BiK3Br6 (space group #14) | r2SCAN+rVV10 | electron mass (along b) 1.1 m_e | electron mass (at 2° from a) 2.7 m_e | electron mass (at 2° from the normal to the ab plane) 6.0 m_e
TlAgMoO4 (space group P21/m) | r2SCAN | electron mass (along a) 0.59 m_e | electron mass (along b) 1.8 m_e | electron mass (normal to the ab plane) 3.4 m_e
Sn2Sb2Te4S (space group #164) | r2SCAN+rVV10 | electron mass (in the ab plane) 0.15 m_e | electron mass (along c) 0.25 m_e
InNiFrF6 (space group #74) | r2SCAN+U | electron mass (along b) 0.52 m_e | electron mass (along a) 0.56 m_e | electron mass (along c) 0.57 m_e